Formula  Symmetry  Case  Theory  Remark  Result
indium gallium zinc oxide  P2/m, #10  hafnium atom occupying an indium lattice site complexed with a magnesium atom occupying a zinc lattice site, Ga and Zn ordered in rows, charge +1, on the In site with 6 O at 2.17 to 2.23 Å, atom: Mg with 5 O at 1.96 to 2.14 Å, part of the defect  HSE06 ΔSCF on r2SCAN geometries  such values missed their lab check, which had only other elements; the frozen core may make Mg's shifts 10 to 20% too large  Mg 2p BE shift referenced to the magnesium-on-zinc defect with charge 0 0.38 eV
alpha-quartz silicon(IV) oxide  P3₂21, #154  magnesium atom occupying a silicon lattice site complexed with a sulfur atom occupying an oxygen lattice site, charge -2, atom: Mg with 3 O at 1.86 to 1.89 Å and 1 S at 2.37 Å, part of the defect  HSE06 ΔSCF on r2SCAN geometries  such values missed their lab check, which had only other elements; the frozen core may make Mg's shifts 10 to 20% too large  Mg 2p BE shift referenced to the magnesium-on-silicon defect with charge -2 0.31 eV
m-hafnium dioxide  -  magnesium atom occupying a hafnium lattice site complexed with a hydrogen interstitial, charge -1, atom: Mg with 7 O at 2.07 to 2.50 Å and 1 H at 2.09 Å, part of the defect  HSE06 ΔSCF on r2SCAN geometries  such values missed their lab check, which had only other elements; the frozen core may make Mg's shifts 10 to 20% too large  Mg 2p BE shift referenced to the magnesium-on-hafnium defect with charge -2 0.41 eV
MgO  Fm-3m  vacancy of O, charge 0, atom: Mg with 5 O at 2.09 to 2.11 Å, 2.1 Å from the defect  PBEsol ΔSCF on r2SCAN geometries  such values missed their lab check, which had only other elements; the frozen core may make Mg's shifts 10 to 20% too large  Mg 2p BE shift vs. pristine crystal -0.31 eV
α-Al2O3  R-3c  Mg on Al's site next to a vacancy of O, charge +1, atom: Mg with 5 O at 1.91 to 2.06 Å, part of the defect  PBEsol ΔSCF on r2SCAN geometries  such values missed their lab check, which had only other elements; the frozen core may make Mg's shifts 10 to 20% too large  Mg 2p BE shift referenced to the magnesium-on-aluminum defect with charge -1 1.37 eV
zincite (zinc monoxide)  -  gallium atom occupying a zinc lattice site complexed with a magnesium atom occupying a zinc lattice site, charge +1, atom: Mg with 4 O at 1.95 to 2.00 Å, part of the defect  r2SCAN ΔSCF  such values missed their lab check, which had only other elements; the frozen core may make Mg's shifts 10 to 20% too large  Mg 2p BE shift referenced to the magnesium-on-zinc defect with charge 0 0.57 eV; initial-state component of the Mg 2p XPS chemical shift, referenced to magnesium substituting for zinc in the 0 charge state 0.56 eV; final-state screening term in ΔEB(Mg 2p) relative to Mg_Zn(q = 0) 0.01 eV
wurtzite GaN  P63mc  B on Ga's site next to Mg on Ga's site, charge -1, atom: Mg with 4 N at 2.02 to 2.09 Å, part of the defect  PBEsol ΔSCF on r2SCAN geometries  such values missed their lab check, which had only other elements; the frozen core may make Mg's shifts 10 to 20% too large  Mg 2p BE shift referenced to the magnesium-on-gallium defect with charge -1 0.19 eV